First-principles data

crystal  space group  system  method  work function [eV]
BiIn3Te6  P21/m, no. 11  freestanding sheet, 2-layer slab  DFT-LDA  4.68
MgSc2B6  -  thin (10-10)-oriented layer, film thickness ca. 14 Å, Miller–Bravais indices {11-20} in the hexagonal parent, Zr substitution at the outermost Sc positions  vdW-DF2  4.10